Q: What does r2SCAN+rVV10 give for the reaction O-H* + Ru(cymene)(chd) → O-Ru(chd)(cymene·H)* (Ru(cymene)(chd) = (1,3-cyclohexadiene)(p-cymene)ruthenium) on methylated a-SiO2 slab modeling SiOCH, bearing 2.8 Si-CH3 groups and 1.4 OH groups per nm² (1.45 nm² cell) (remark: one patch of a glass that a learned potential made; the slab may have a lower form)?
A: The Bader charge of the reacting O atom at the transition state is -1.46 e, the Bader charge of the reacting H atom at the transition state is 0.43 e, the Bader charge of the reacting Ru atom at the transition state is 0.79 e and the Bader charge of the reacting C atom at the transition state is -0.15 e.